According to r2SCAN, HfZrO4 (space group I41md) (no spin) has a G-modulus of 103 GPa and a tensile modulus of 268 GPa.
At the r2SCAN level, Fe3Mn2Ge (space group P2/c) shows a G-modulus of 72 GPa and a tensile modulus of 181 GPa.
According to r2SCAN, Ga5Rh4Fe (space group P4/mmm) has a G-modulus of 76 GPa and a tensile modulus of 200 GPa.
According to r2SCAN, Sn4Ni8Gd3 (space group P6_3mc) has a G-modulus of 50 GPa and a tensile modulus of 133 GPa.
At the r2SCAN level, BaBS3 (space group P2_1/c) shows a G-modulus of 8 GPa and a tensile modulus of 21 GPa.
According to r2SCAN, Ta2O9Te2 (space group P2_1/c) has a G-modulus of 36 GPa and a tensile modulus of 89 GPa.
According to r2SCAN, Pb2TiZr3N2 (space group P3m1) has a G-modulus of 70 GPa and a tensile modulus of 178 GPa.
According to r2SCAN, ScNbFe4 (space group F-43m) has a G-modulus of 87 GPa and a tensile modulus of 215 GPa.
At the r2SCAN+rVV10 level, HgGeTe (space group Pnma) shows a G-modulus of 17 GPa and a tensile modulus of 45 GPa.
At the r2SCAN+U level, MnRb3O3 (space group P2_1/c) shows a G-modulus of 16 GPa and a tensile modulus of 43 GPa.
At the r2SCAN level, MoHf3N4 (space group Pm-3m) shows a G-modulus of 147 GPa and a tensile modulus of 376 GPa.
According to r2SCAN, Ru4MnSr10O20 (space group I4/m) has a G-modulus of 68 GPa and a tensile modulus of 175 GPa.
According to PBEsol, PrOs2 (space group Fd-3m) has a G-modulus of 22 GPa and a tensile modulus of 64 GPa.
According to r2SCAN+U, FeUO4 (space group Pca21) has a G-modulus of 53 GPa and a tensile modulus of 141 GPa.
At the r2SCAN+U level, ZnCuP4O12 (space group C2/c) shows a G-modulus of 34 GPa and a tensile modulus of 88 GPa.
At the r2SCAN level, OsCa2H6 (space group Fm-3m) shows a G-modulus of 45 GPa and a tensile modulus of 109 GPa.
According to r2SCAN+D4, C5H8S2 (space group P21/c) has a G-modulus of 7 GPa and a tensile modulus of 17 GPa.
According to r2SCAN, PtCu3 (space group Pm-3m) has a G-modulus of 61 GPa and a tensile modulus of 166 GPa.
According to r2SCAN+rVV10, SnPb3Te4 (space group R-3m) has a G-modulus of 28.4 GPa and a tensile modulus of 70 GPa.
Experiment gives AlAs (F-43m) a shear modulus of 42.4 GPa and a Young's modulus of 116 GPa. According to r2SCAN+rVV10, B3 aluminum arsenide has a G-modulus of 45 GPa and a tensile modulus of 112 GPa.
At the r2SCAN level, rubidium tungstate (Rb2WO4) (space group C2/m) shows a G-modulus of 10 GPa and a tensile modulus of 27 GPa.
At the r2SCAN level, Fe11VY (space group Imm2) shows a G-modulus of 79 GPa and a tensile modulus of 199 GPa.
According to r2SCAN+rVV10, TlGeS2 (space group Pnma) has a G-modulus of 12 GPa and a tensile modulus of 31 GPa.
According to r2SCAN, RuMn2Si (space group F-43m) has a G-modulus of 58 GPa and a tensile modulus of 155 GPa.
At the r2SCAN level, HfPbS3 (space group Pnma) shows a G-modulus of 21 GPa and a tensile modulus of 51 GPa.
According to r2SCAN, Ni20Zr6P13 (space group P-6) has a G-modulus of 91 GPa and a tensile modulus of 239 GPa.
At the r2SCAN level, Zr8Ru3Zn (space group P422) shows a G-modulus of 28 GPa and a tensile modulus of 79 GPa.
At the r2SCAN+U level, V3CaO6 (space group P2_1/c) shows a G-modulus of 87 GPa and a tensile modulus of 222 GPa.
According to r2SCAN, lithium magnesium germanate (Li2MgGeO4) (space group Pc) has a G-modulus of 46 GPa and a tensile modulus of 117 GPa.
According to r2SCAN, ScMg2SbO6 (space group R3) has a G-modulus of 99 GPa and a tensile modulus of 248 GPa.
According to r2SCAN, BeFeB (space group Cmcm) has a G-modulus of 149 GPa and a tensile modulus of 353 GPa.
At the r2SCAN level, Fe3Al2Sn4 (space group Cmcm) shows a G-modulus of 39 GPa and a tensile modulus of 102 GPa.